AM05 run on GaInN3Y, film, in (100) orientation,, around 11 Å in thickness, indices relative to the ordered structure's axes finished: conduction band minimum below the vacuum level = 4.22 eV
vdW-DF2 run on Ag6SnSr2 (P-3m1, no. 164), (11-20) surface, film thickness 11.9 Å finished: E_vac − EF = 4.11 eV
HSEsol+SOC run on AlLaZn (Imm2, no. 44), (100) surface, film thickness 4.6 Å finished: calculated Eg = 0.00 eV
r2SCAN+D3(BJ)+SOC run on Cu2LaZn4 (I4/mmm, no. 139), (101) surface, film thickness 12.1 Å finished: electronic density of states near the Fermi level (within about 0.2 eV) = 0.461 states/eV per atom
DFT-HSE06 run on Ba2BrCl3H2 (Pm, no. 6) (remark: doubtful: it includes the strain energy of another functional's geometry) finished: energy of mixing ΔE_mix (reference states: BaHBr2 and BaHCl2, both in space group P2/m) = 7.464 meV per atom
PBEsol+DMFT run on In2PbMnCl6 (R-3), neutral In vacancy, 30-atom cell finished: max. long-lived d moment (PM state) = 4.838 Bohr magnetons, largest equal-time local magnetic moment of any d shell = 4.854 Bohr magnetons
r2SCAN+SOC run on BHf4N3 (Pm-3m, no. 221), neutral N vacancy defect (Vac(N)), 32-atom cell, chemical potentials of the pure elements (remark: doubtful: it includes the strain energy of another functional's geometry) finished: formation energy = 3.83 eV
EAM (force field) run on AgAu2Pd6 (C2/m, no. 12) finished: bulk modulus = 174 GPa
vdW-DF3-opt1 run on ordered Cd0.75Zn0.25Se (Pm, no. 6), neutral Cd vacancy defect (Vac(Cd)) (site 3 of 3), 32-atom cell, chemical potentials of the pure elements (remark: doubtful: it includes the strain energy of another functional's geometry) finished: formation energy = 3.38 eV
DFT (LDA) run on ordered Ta0.8Nb0.2 (I4/m, no. 87), (001) surface, film thickness 11.5 Å finished: calculated Eg = 0.00 eV
r2SCAN+D3(BJ)-ATM run on Sc3Sn2Zr (P-4m2, no. 115), Hf dopant on a Zr site (Hf(Zr)), 1 out of 4 finished: substitution energy E_sub = 0.30 eV
mTASK run on InSbSe (Cm, no. 8), atomically thin sheet, 2L (remark: doubtful: the run may have ended in a false, metastable or unconverged electronic or spin state) finished: calculated Eg = 1.67 eV
DFT-r2SCAN run on Al2In3NP4 (Cm, no. 8) finished: conduction-band effective mass = 0.13 m0
DFT (LDA) run on Cs2F6Si (Fm-3m, no. 225), Sb dopant on a Si site (Sb(Si)), 1 out of 4 finished: total spin magnetic moment of the cell = 1 Bohr magnetons, maximum atom-resolved spin moment = 0.564 Bohr magnetons
DFT-PBEsol run on C4V3Zr (R-3m, no. 166), B dopant on a C site (B(C)) (next to 6 V), 1 out of 16 finished: electronic density of states near the Fermi level (within about 0.4 eV) = 0.439 states/eV per atom
PET-OMAD-S (machine-learned potential) run on AgAl3 (Pmmn, no. 59) finished: V/N = 16.2 Å3/atom
MACE-MPA-0 (machine-learned potential) run on As2Co4Hf (P42/mnm, no. 136), Si dopant on an As site (Si(As)), 1 out of 8 finished: substitution energy E_sub = -0.78 eV
DFT-r2SCAN run on MoSe4Sn (Cm, no. 8) finished: electronic density of states near the Fermi level (within about 0.4 eV) = 0.456 states/eV per atom
DFT-r2SCAN run on AlGa4In (C2/m, no. 12), (010) surface, film thickness 9.6 Å (remark: doubtful) finished: electronic density of states near the Fermi level (within about 0.2 eV) = 0.300 states/eV per atom
DFT-HSE06 run on MnTe6Ti2 (P-3m1, no. 164) finished: maximum atom-resolved spin moment = 3.879 Bohr magnetons
r2SCAN+D3(BJ)-ATM run on As3In8P4Sb (P3m1, no. 156), neutral In on the As site (In(As)) (site 1 of 3), 48-atom cell, chemical potentials of the pure elements (remark: doubtful) finished: formation energy = 2.33 eV
HSE06+D3(BJ) run on Hf2Se10Sn3 (C2/m, no. 12), atomically thin sheet, 1 monolayer (remark: doubtful) finished: calculated Eg = 0.41 eV
r2SCAN+SOC run on HfLa2Pt2Zr (Ibam, no. 72) (remark: doubtful: it includes the strain energy of another functional's geometry) finished: ΔHf = -0.93 eV/atom
DFT-r2SCAN run on ordered In0.5Ga0.5S (P21/m, no. 11), (010) surface, film thickness 7.3 Å finished: surface energy σ = 0.27 J m-2
DFT-HSE06 run on Ge2MnRhSr (I-4m2, no. 119), (100) surface, film thickness 6.2 Å finished: E_vac − EF = 3.66 eV
DFT-HSE06 run on Cs2AuCdO (P-1), neutral Cd vacancy, 30-atom cell, from the pure elements (remark: doubtful: it includes the strain energy of another functional's geometry) finished: formation energy = 1.30 eV
DFT-PBEsol run on CaCuMg (P21/c, no. 14), (010) surface, film thickness 8.5 Å finished: E_vac − EF = 3.21 eV
DFT-HSE06 run on ordered Mg2In2.5Ga0.5 (P4/mmm, no. 123), (110) surface, film thickness 9.1 Å finished: calculated Eg = 0.00 eV
DFT-r2SCAN run on ordered Sn0.25Si0.25Ge0.5 (Imm2, no. 44), (110) surface, 11.8 Å layer with hydrogen surface passivation finished: conduction band minimum below the vacuum level = 3.46 eV
DFT-r2SCAN run on Ag2TlAsS4 (I222), (010) surface, 10.1 Å film finished: average distance from each atom to its closest neighbor = 2.399 Å, film thickness (nucleus to nucleus) = 9.562 Å, shortest nearest-neighbor distance = 2.157 Å
DFT-r2SCAN run on ordered Sr0.5Ca0.5O2 (C2, no. 5), Yb dopant on a Ca site (Yb(Ca)), 1 out of 9 (remark: doubtful: two programs disagree under PBEsol) finished: calculated largest gap near EF = 0.285 eV, calculated energy separation between the highest filled and lowest empty states = 0.285 eV
DFT-HSE06 run on Bi5Sb7, film, in (010) orientation,, film thickness ca. 13 Å, Miller–Bravais indices {11-20} in the hexagonal parent, P substitution at the outermost Sb positions finished: conduction band minimum below the vacuum level = 4.32 eV